Computed values

NiPSe (space group Pmn2_1) by DFT-HSE06 -> calculated band gap 0.00 eV
ZnSiN2 (space group I-42d) by M06-SX -> calculated band gap 4.92 eV